Computed values

## InSeF (space group #12)
SG4 results
calculated minimum vertical band gap: 1.319 eV

## CuTlGeS4 (space group #82)
PET-OMat-S (machine-learned potential) results
formation enthalpy: -0.27 eV per atom

## Si3Ge2Sn (space group #119)
DFT-r2SCAN results
remark: without LO-TO splitting
top zone-centre optical mode: 461 cm⁻¹

## SnSb2S2Te2 (space group #160), +1.6% axial strain in the [1-100] direction
rVV10 results
mean atomic volume: 29.7 Å^3/atom

## Li-Ca-Ru-Ga compound LiCa3Ru2Ga6 (space group #160)
SOGGA results
formation enthalpy: -0.39 eV per atom

## Ti-Ir-Zn compound TiIrZn2 (space group #216)
DFT (LDA) results
calculated bandgap energy: 0.00 eV

## silver cadmium tin telluride Ag2CdSnTe4 (space group #121)
TM results
formation enthalpy: -0.10 eV per atom

## infinite-layer SrCuO2 (space group #123), +3.6% axial strain in the [110] direction
DFT-PBEsol results
electronic density of states near the Fermi level (within about 0.2 eV): 0.186 states/eV per atom
average v_F: 6.543 10⁵ m/s
intraband plasma frequency ω_p (isotropic average): 4.055 eV
direction-averaged ρλ: 20.26 10⁻¹⁶ Ω m²
E_strain: 12.90 meV per atom
applied uniaxial stress (σ > 0 for tension): 8.845 GPa

## Cd2SeTe (space group I-42d), at 2 GPa
DFT-PBEsol results
mean atomic volume: 29.8 Å^3/atom

## RhPt2 (space group Immm)
DFT-r2SCAN results
mean atomic volume: 14.8 Å^3/atom

## In2GaTeSe2 (space group P3m1), -0.8% uniaxial strain along [11-20]
rVV10 results
E_strain: 0.320 meV per atom
applied uniaxial stress (σ > 0 for tension): -0.415 GPa

## gallium bismuth selenide GaBiSe4 (space group #65)
DFT (LDA) results
mean atomic volume: 26.4 Å^3/atom